MnRuRhSi (F-43m) by DFT-r2SCAN => electronic density of states at the Fermi level N(EF) 0.34 per eV per atom
Tl3NbO4 (Imm2) by r²SCAN shifted to the HSE06 gap => static index of refraction (electronic only) 2.19, electronic contribution to the dielectric constant 4.79, index of refraction at 589 nm 2.29, long-wavelength birefringence 0.025, birefringence at a wavelength of 589 nm 0.037, νd 16
HfCuIn (P63mc) by DFT-r2SCAN => nearest-neighbour Cu–In distance 2.61 Å, nearest-neighbour Hf–Cu distance 2.78 Å
HfTaNb₂C₄ (P2/m) by DFT-r2SCAN => volume 11.5 Å³ per atom
LiMg₂Pt₅ (I4/mmm) by DFT-r2SCAN => small-sphere absorption in water over the 400–700 nm range 17 μm²/μm³, small-sphere absorption in water over the 700–1350 nm range 4.9 μm²/μm³
YMgIn (P63/mmc) by DFT-r2SCAN => formation energy -0.46 eV/atom
Ni₄PdCu₇ (P-1) by DFT-r2SCAN => volume 11.4 Å³ per atom
Co₃Ga₂Ge₂ (Immm) by DFT-r2SCAN => interband ε2 at 3 eV 9.7, interband ε2 at 5 eV 14
Cr₄Se₃S₃ (R3) by DFT-r2SCAN => average Bader volume per Cr atom 10.0 Å³, average Bader volume per Se atom 25.6 Å³, average Bader volume per S atom 23.3 Å³
Ni₃Cu₃Al₂ (Pmmm) by DFT-r2SCAN => electronic density of states at the Fermi level N(EF) 0.30 per eV per atom
LiBaGdS₃ (C2/m) by DFT-r2SCAN => formation energy -2.21 eV/atom
K4Pu3ZrSe8 (R-3m) by r²SCAN+rVV10 => nearest-neighbour Zr–Se distance 2.76 Å, nearest-neighbour Pu–Se distance 2.93 Å, nearest-neighbour K–Se distance 3.24 Å
GaSBr (Pmn21) by r²SCAN+rVV10 => nearest-neighbour Ga–Br distance 2.28 Å, nearest-neighbour Ga–S distance 2.31 Å
LaMg₂Cu₂Sn₂ (R-3m) by DFT-r2SCAN => plasma frequency ωp 3.67 eV, square root of the mean-square Fermi velocity 6.99 ×10⁵ m/s, product of electrical resistivity ρ and carrier mean free path λ 26.0 ×10⁻¹⁶ Ω m², ωp,min 3.23 eV, ωp,max 3.87 eV, ρ0λ along the best axis 23.5 ×10⁻¹⁶ Ω m²
ScZr₂InB (P4/mmm) by DFT-r2SCAN => main component Vzz of the EFG tensor at B 0.21 ×10²¹ V/m², (Vxx − Vyy)/Vzz at the B site 0.00, magnitude of the B quadrupole coupling constant 0.209 MHz, highest B NQR frequency 0.105 MHz
InPF₆ (R-3m) by DFT-r2SCAN => incompressibility 18 GPa
CaBiAuSe₃ (P2₁/m) by r²SCAN+rVV10 => mean imaginary part of the interband dielectric function from 800 to 2500 nm 8.2
La₂CoO₅ (P1) by r²SCAN+U => occupation n_5d per La atom 1.1, occupied La 5d band centre relative to the VBM -2.38 eV, occupation n_4f per La atom 0.2, occupied La 4f band centre relative to the VBM -1.38 eV, occupation n_3d per Co atom 6.8, occupied Co 3d band centre relative to the VBM -4.45 eV
Nb₂Rh₃In (P4/mmm) by DFT-r2SCAN => Nb 4d projected DOS at the Fermi level (states/eV per Nb atom) 1.18, Rh 4d projected DOS at the Fermi level (states/eV per Rh atom) 0.44, In 5s projected DOS at the Fermi level (states/eV per In atom) 0.032, In 5p projected DOS at the Fermi level (states/eV per In atom) 0.16
TlSrPuCl₆ (P-31c) by r²SCAN+U => formation energy -2.27 eV/atom
KCd₂AcF₈ (I-4m2) by DFT-r2SCAN => electron effective mass 0.53 m₀
K₂Cu₃US₅ (Cmcm) by DFT-r2SCAN => elastic modulus c11 105 GPa, elastic modulus c12 23.4 GPa, elastic modulus c13 16.1 GPa, elastic modulus c22 49.2 GPa, elastic modulus c23 20.7 GPa, elastic modulus c33 88.0 GPa
K₃ReH₈ (I-42m) by DFT-HSE06 => calculated minimum direct band gap 3.66 eV, calculated band gap including spin-orbit coupling 3.57 eV, calculated minimum direct band gap with spin-orbit coupling 3.66 eV
Cs4U3Mo3O20 (P1) by r²SCAN + SOC => valence-band spin-splitting energy 39 meV, VB spin-splitting coefficient α 0.23 eV Å, magnitude of the conduction-band spin splitting 32 meV